Computed values

When Au_i diffusion in 3C-carborundum [F-43m, #216] (path: the lowest for long-range travel, charge +1) is calculated with DFT (PBEsol) (remark: not checked against measurements), the lowest principal component of the activation elastic dipole tensor, transition state minus the orientation average of the ground state (positive if the crystal expands) is -9.1 eV, the intermediate principal value of the saddle-point elastic dipole tensor relative to the orientation-averaged ground state (positive = expansive) is -3.9 eV and the largest principal value of the saddle-point elastic dipole tensor relative to the orientationally averaged ground-state dipole tensor (positive for lattice expansion) is 19.7 eV.